Formula  Symmetry  Case  Functional  Remark  Ionization potential [eV]
CuC4ONH7Cl(1 0 0)  C2/m, monoclinic  O (out of CuC2ONH2) termination above H (out of 3 H), C, CH2, 2 H (out of 3 H), CuC2NH2 (out of CuC2ONH2) and 2 Cl, from the bulk band edges  hybrid DFT (HSE06)  -  6.11
BaGe2P2  P42mc  (101) surface, ending in Ba2Ge over BaP4, from the bulk band edges  hybrid DFT (HSE06)  -  3.79
rhodium tin sulfide (RhSnS)  P21/c, monoclinic  (1 0 0)-oriented surface, S termination above Rh, from the bulk band edges  DFT (r2SCAN)  -  5.26
Ba2GeSe2Te2(1 0 -4)  P21/m, monoclinic  Ba0.5Te0.5 (out of Ba2GeSe2Te2) termination above a half layer of Ba2GeSe2Te2, Ba1.5GeTe1.5Se2 (out of Ba2GeSe2Te2) and Ba2GeSe2Te2, from the bulk band edges  hybrid DFT (HSE06)  -  3.75
strontium palladium oxide (Sr4PdO6)  R-3c, rhombohedral  (01-12)-oriented surface, a half layer of Sr termination above O, from the bulk band edges  DFT (r2SCAN)  -  2.19
CrO6PdSb(1 1 0)  P42nm, tetragonal  3 O termination above Pd2Cr2Sb2O6, from the bulk band edges  r2SCAN+U  -  6.94
AgBS2(0 1 0)  C2/c, monoclinic  2 S termination above Ag, from the bulk band edges  r2SCAN+rVV10  -  5.54
rubidium yttrium oxide (RbYO2)  R-3m, rhombohedral  (0001)-oriented surface, a half layer of Rb termination above O, from the bulk band edges  DFT (r2SCAN)  The ionisation energy lies outside the usual range, so it may be wrong  1.59